When Ta-substituted α-Ga2O3 (R-3c, 1.56% Ta on the Ga site, 6.5×10²⁰ cm⁻³) (periodic array of neutral dopants, undoped r2SCAN lattice, site symmetry 1, no SOC) is calculated with DFT-r2SCAN (remark: not checked against measurements; another form is close in energy, and other methods may prefer it), the mean energy of the lowest majority-spin Ta d level in the conduction band (above the valence band edge) is 4.02 eV, the bottom of the lowest majority-spin Ta d level in the conduction band (above the valence band edge) is 4.02 eV, the top of the lowest majority-spin Ta d level in the conduction band (above the valence band edge) is 4.02 eV, the filling of the lowest majority-spin Ta d level in the conduction band is 100 % and the share on Ta of the lowest majority-spin Ta d level in the conduction band is 75 %.